Computed values

DFT-r2SCAN predicts that Ir7Si4 (#166) (slab: large) (remark: −0.68 eV and −0.50 eV on other faces) has an adsorption energy of H2O by r2SCAN of -0.83 eV. DFT-r2SCAN gives TaCo3 (#194) a density of 12.54 g/cm³, an energy above competing phases of 20 meV/atom, a cohesive energy of 5.62 eV/atom and a states at Fermi level of 0.78 per eV per atom. As measured, TaCo3 (α, Cu3Au type, Pm-3m) has a density of 12.25 g/cm³ (X-ray density, metastable phase, X-ray diffraction).